Computed values

Within harmonic transition-state theory on RPBE//rev-vdW-DF2, the reaction Ru(CH2CHCHCH2)(PhEt)* + O* → Ru(PhEt)* + CH2CHCHCH2O* on Ru(0001) precovered with 5.0 O per nm² (1.59 nm² cell, PhEt: ethylbenzene) (remark: a pose with a barely broken bond is lower; an adsorbed state may be short-lived; the barrier may be far too high, as the path may not begin at the reactant's lowest pose; only an estimate, as no saddle converged; may be too fast, as any rise to the separated fragments isn't counted) is found to have a log10 of the forward rate constant in s⁻¹ (200 °C, per site at unit coverages) of -3.8, a log10 of the forward rate constant in s⁻¹ (300 °C, per site at unit coverages) of -0.7 and a log10 of the forward rate constant in s⁻¹ (400 °C, per site at unit coverages) of 1.5. Va_Si in zircon-type ZrSiO4 (net spin moment: 0 μB for charge -2, 1 μB for charge -3, metastable defect configuration for charge -2) was studied in r2SCAN (remark: one charge is never the lowest (negative U); a lower electronic state was found; the carrier changes its orbital on the way; one vibration describes it poorly; such barriers missed their lab check, and real ones can be far lower), where its classical capture barrier from the configuration-coordinate curves (hole capture at charge -3) equals 0.01 eV. Au on Ge's site in diamond-cubic Ge in Fd-3m (at the measured lattice, charge -2, spin 1/2, about Cs symmetry, nucleus: Ge with 3 Ge at 2.43 to 2.46 Å and 1 Au at 2.45 Å, with the most spin) was studied in r²SCAN on HSE06 geometries (remark: sensitive to the k-mesh; rough, as it's sensitive to the k-mesh; the isotropic part lacks core polarization), where its isotropic ⁷³Ge hyperfine coupling a equals -84.8 MHz and its axial ⁷³Ge hyperfine coupling b (A∥ = a + 2b) equals -9.35 MHz. Within optB88-vdW//rev-vdW-DF2, cyclo[C(CH3)CH2CH2CH2CH] adsorbed on Ir(100) (remark: the same calculation in rev-vdW-DF2 missed its lab check) is found to have an adsorption energy (negative if bound) of -1.75 eV and a formation energy (against CH4(g) and H2(g)) of 3.50 eV. Interstitial As in PbZrO3 in Pbam (in the growth that favours it most, with chemical potentials relative to the elements of -0.07 eV for As) was studied in r²SCAN with HSE06 band edges (remark: a lower state may be missing; an unsure finite-size correction; not checked against measurements), where its formation energy with Fermi level at valence band top (charge +5) equals -5.87 eV. Within rev-vdW-DF2, an ordered monolayer of the amine C8H19N (R-NH2 → RNH2*, R = octyl) on bare Cu(110) substrate (packing density 5.58 molecules/nm², 1 per supercell) (remark: this kind of calculation missed its lab check) is found to have a monolayer thickness (from the uncoated surface's top atom to the molecules', not counting H) of 12.2 Å. A Cl atom (in AlCl2; bonded to Al; accepting an H bond from N; one of 2 alike) of the adsorbed product of the step N-H* + AlCl3 → N-AlCl2* + HCl on (111) face of TiN with NH filling all positions of the missing next nitrogen layer (1.08 nm⁻² coverage) was studied in PBEsol ΔSCF on r²SCAN+rVV10 geometries (remark: its lab check passed, but had no case like this; an idealized termination; the product may have lower forms), where its core-level Cl 2p3/2 binding energy (from the Fermi level, calibrated to one measured line) equals 199.16 eV. An In atom (bonded to 6 O; 2.73 Å from the defect) at interstitial H (charge +1; as a hydroxyl; nearest metals Zn at 2.4 Å, In at 2.6 Å, In at 2.7 Å, In at 2.8 Å and Zn at 2.8 Å) in amorphous In-Zn oxide (In:Zn = 5:1) was studied in HSE06 on r²SCAN geometries (remark: such values missed their lab check, which had only other elements; a learned potential made the glass), where its quadrupole coupling C_Q of ¹¹⁵In equals -251 MHz.